Calculated properties

crystal  space group  system  method  remark  result
Ru$_{4}$Ir$_{5}$  #139  (110) face, 11.4-Å-thick slab  DFT (r2SCAN)  -  surface energy 3.49 J/m2
Co5RuGe2Si  Amm2  -  PBEsol+DMFT  -  largest lasting moment of a d shell in the paramagnet 0.726 μB; largest instantaneous moment of a d shell 1.549 μB; mass enhancement of the quasiparticles 1.995
MgZn$_{5}$S$_{4}$Se$_{2}$  #8  $\mathrm{Cu_{i}}^{×}$ center, simulation box of 24 atoms  DFT (r2SCAN)  -  calculated widest gap near the Fermi level 1.738 eV; calculated gap between filled and empty levels 0.000 eV
Hg$_{2}$Zn$_{5}$Se$_{7}$  #44  $\mathrm{V_{Se}}^{×}$ center (site 2 of 4), simulation box of 28 atoms  HSE12  -  calculated widest gap near the Fermi level 1.840 eV; calculated gap between filled and empty levels 1.840 eV
MnPt$_{5}$P  #123  $\mathrm{N_{i}}^{×}$ center, 28-atom cell, chemical potentials of the pure elements  DFT (PBEsol)  -  formation energy 2.43 eV
epsilon-InSe  -  2D sheet, layer count 1  SCAN  -  ionization potential 6.20 eV
Sc$_{3}$Zn$_{4}$Al$_{2}$  #12  (110) face, 7.7-Å-thick slab  hybrid DFT (HSE06)  -  calculated band gap 0.00 eV
CrAu$_{8}$Ag$_{2}$  #2  (001) face, 7.6-Å-thick slab  DFT (PBEsol)  not the ground state  work function 4.87 eV
Sc$_{5}$Ru$_{4}$Pt  #123  -  DFT (PBEsol)  -  bulk modulus 157 GPa
beta-SrCN$_{2}$  -  (10$\bar{1}$0) face, 6.8-Å-thick slab  hybrid DFT (HSE06)  -  ionization potential 5.66 eV
Ta5Mo3  Pmm2  W substituting for Mo (next to 2 Mo and 6 Ta), 1 in 12  DFT (r2SCAN)  -  substitution energy 0.18 eV
B2 FeSi  -  $\mathrm{Ge_{Si}}$ center, substitution level 1/16  DFT (r2SCAN)  -  substitution energy 1.44 eV
CoSi$_{4}$  #152  $\mathrm{Ni_{Co}}$ center, substitution level 1/6  r²SCAN+rVV10  -  substitution energy 0.48 eV
PtPdZn$_{4}$  -  (100) slab, approximately 8 Å thick, indexed in the unit cell of the ordered structure  v2-sregTM  -  work function 3.94 eV
RuCoNiAl  #119  -  DFT (r2SCAN)  -  density of states within about 0.4 eV of the Fermi level 0.689 states/eV per atom; spin polarisation near the Fermi level -38.20 %; largest spin moment on one atom 1.962 μB
Hf$_{3}$ZrS$_{4}$Se$_{4}$  #10  $\mathrm{Sb_{Se}}$ center (next to 3 Hf), substitution level 1/8  r²SCAN+D3(BJ)  -  lattice constant a 6.432 Å; lattice constant b 3.666 Å; lattice constant c 12.32 Å; mean distance from the doped site to its 3 nearest neighbours 2.908 Å; change in volume per atom 0.585 %
CaRuIrSi$_{2}$  #119  $\mathrm{V_{Ca}}^{×}$ center, simulation box of 25 atoms  hybrid DFT (HSE06)  -  density of states within about 0.4 eV of the Fermi level 0.315 states/eV per atom
CdAs$_{2}$  #98  $\mathrm{Mo_{Cd}}$ center, substitution level 1/16  DFT (PBEsol)  doubtful: the moment doesn't fit the electron count, so bands are partly filled on this k-mesh  net spin moment of the cell 1.369 μB; largest spin moment on one atom 0.896 μB
Sc3Ir2Cu  P4/mmm  -  optB88-vdW  -  density of states within about 0.4 eV of the Fermi level 0.525 states/eV per atom
Fr2HCl  R-3m  Ba substituting for Fr, 1 in 14  DFT (r2SCAN)  doubtful: the moment doesn't fit the electron count, so bands are partly filled on this k-mesh  net spin moment of the cell 0.750 μB; largest spin moment on one atom 0.016 μB
Zr6InAl  Pm-3  Ga substituting for Al, 1 in 4  DFT-LDA  doubtful: it includes the strain energy of another functional's geometry  substitution energy -0.27 eV
SrRhO$_{4}$  #15  -  DFT (PBEsol)  -  density of states within about 0.4 eV of the Fermi level 0.723 states/eV per atom; spin polarisation near the Fermi level 6.93 %; largest spin moment on one atom 0.567 μB
Nb$_{4}$CoAs  #124  (101) face, 5.9-Å-thick slab  r²SCAN+rVV10  -  surface energy 2.45 J/m2
Hf$_{4}$C$_{2}$AsTe  #187  (11$\bar{2}$0) face, 3.4-Å-thick slab  DFT (PBEsol)  -  work function 4.19 eV
Zn₂Au₄LaMg  R-3m, no. 166  (10-10)-oriented surface, 3.9 Å film  hybrid DFT (HSE06)  doubtful: it includes the strain energy of another functional's geometry  surface energy 0.93 J/m2
Ag4SnSb  P4/mmm  -  PET-OMAD-S (machine-learned potential)  -  formation energy 0.04 eV/atom
CaAl2O4  P21/m  Ag substituting for Ca, 1 in 4  DFT (PBEsol)  -  net spin moment of the cell 1 μB; largest spin moment on one atom 0.410 μB
fcc Ir  -  $\mathrm{Co_{Ir}}$ center, Co doping level: 6.25%  optB88-vdW  doubtful: the k-mesh, or the interpolation on it, may be too coarse  density of states within about 0.4 eV of the Fermi level 0.992 states/eV per atom
BiTe$_{2}$  #12  -  r²SCAN+D3(BJ)  -  volume 35.1 Å³/atom
SrAlSiN3  P21  neutral Si-on-Al antisite, 48-atom cell  DD-r²SCANH  doubtful: the k-mesh, or the interpolation on it, may be too coarse  calculated widest gap near the Fermi level 5.014 eV; net spin moment of the cell 0.500 μB
L12 Ni$_{3}$Fe  -  $\mathrm{Rh_{Fe}}$ center, substitution level 1/8  DFT (r2SCAN)  -  density of states within about 0.4 eV of the Fermi level 0.706 states/eV per atom; spin polarisation near the Fermi level -63.80 %; net spin moment of the cell 40.49 μB; largest spin moment on one atom 3.237 μB
InAl$_{3}$P$_{3}$Sb  #160  (11$\bar{2}$0) face, 10.1-Å-thick slab  hybrid DFT (HSE06)  -  surface energy 0.69 J/m2